First-principles data

compound & space group & case & method & remark & work function [eV] & measured \\
\hline
titanium monosilicide(010) & Cmcm, orthorhombic & thickness t = 14.0 Å & PBEsol & - & 3.56 & - \\
YAg2GaAl & P4/nmm & (100) surface, 6.2 Å film & optB88-vdW & - & 3.77 & - \\
Al4CuAg(11-20) & P3m1, trigonal & thickness t = 5.7 Å & PBEsol & doubtful: the cells may differ in a second way, such as a distortion that only some of them made, so their differences needn't come from the stated change & 4.33 & - \\
GaLa3O(110) & P4/mmm, tetragonal & thickness t = 10.7 Å & r2SCAN & - & 2.75 & - \\
TlSbO4(100) & Cmmm, orthorhombic & thickness t = 10.3 Å & MS2 & - & 6.97 & - \\
SrPd2P4 & - & (100) film, about 10 Å thick (on the ordered crystal's own axes), with As for the outermost P & HSE06 & - & 4.24 & - \\
Ir4FeRu(110) & Pmmm, orthorhombic & thickness t = 4.4 Å & TASK & doubtful & 5.01 & - \\
TiV5 & Cmmm & (100) surface, 4.3 Å film & r2SCAN & - & 4.39 & - \\
GaCu2Ca2(100) & Immm, orthorhombic & thickness t = 4.2 Å & HSE06 & - & 2.83 & - \\
Cu4Ag2Pt(11-20) & R3m, rhombohedral & thickness t = 5.4 Å & HISS & - & 4.37 & - \\
GaZn4Pt5(110) & P4/mmm, tetragonal & thickness t = 8.0 Å & PBEsol & - & 4.85 & - \\
Hf2Ge(101) & I4/mcm, tetragonal & thickness t = 8.2 Å & r2SCAN & - & 3.57 & - \\
Bi2CoTi4(101) & I4/mcm, tetragonal & thickness t = 10.9 Å & LDA & - & 4.00 & - \\
In8Mg(001) & I4/mmm, tetragonal & thickness t = 9.8 Å & WC & - & 3.94 & - \\
Cu9Ag(100) & Cmmm, orthorhombic & thickness t = 3.6 Å & r2SCAN+SOC & - & 4.64 & - \\
Cu4Ag2Ni(11-20) & R3m, rhombohedral & thickness t = 6.6 Å & r2SCAN & - & 4.26 & - \\
Al2AuTi3(100) & Cmmm, orthorhombic & thickness t = 5.8 Å & r2SCAN & - & 4.01 & - \\
RuNiBaGe2(100) & I-4m2, tetragonal & thickness t = 8.1 Å & PBEsol & - & 3.53 & - \\
iridium(311) & - & thickness t = 6.9 Å & r2SCAN & - & 5.27 & Ir (Fm-3m): work function = 5.67 eV (one particular crystal face) \\
RhLaAsF(100) & P4/nmm, tetragonal & thickness t = 12.0 Å & r2SCAN+SOC & - & 3.52 & - \\
SnOsNbLi(110) & F-43m, cubic & thickness t = 11.1 Å & HSE06 & - & 3.83 & - \\
Ta2Ti3C4(001) & C2/m, monoclinic & thickness t = 19.6 Å & SCAN+rVV10 & - & 3.87 & - \\
HfTe(11-20) & P-6m2, hexagonal & thickness t = 11.1 Å & WC+SOC & - & 3.63 & - \\
InMo3S3(0001) & P6_3/m, hexagonal & thickness t = 11.1 Å & PBEsol & doubtful: the cells may differ in a second way, such as a distortion that only some of them made, so their differences needn't come from the stated change & 4.41 & - \\
AlCuGe(110) & F-43m, cubic & thickness t = 8.1 Å & r2SCAN & - & 4.50 & - \\
RhTiP(10-10) & P-62m, hexagonal & thickness t = 5.4 Å & MS-PBEl & doubtful: the cell's symmetry or starting geometry may have kept it from a lower structure & 3.67 & - \\
Ti5Co4Cu & P4/mmm & (110) surface, 6.2 Å film & PBEsol & - & 4.11 & - \\
TaTiSi2 & - & (11-20) film, about 7 Å thick ({110} on the underlying cubic axes), with C for the outermost Si & r2SCAN+rVV10 & - & 4.77 & - \\
Al2Ni3PdHf2(11-20) & P3m1, trigonal & thickness t = 6.1 Å & r2SCAN & - & 4.45 & - \\
LaPdGaAl & R3m & (11-20) surface, 8.5 Å film & HSE06 & - & 3.71 & - \\
TiWHf2O8(100) & Imm2, orthorhombic & thickness t = 10.0 Å & LDA & doubtful & 4.68 & - \\
hexagonal tantalum diboride(10-11) & - & thickness t = 16.6 Å & PBEsol & - & 4.53 & TaB2 (P6/mmm): work function = 4.06 eV (extrapolated to 0 K from linear high-temperature dependence) \\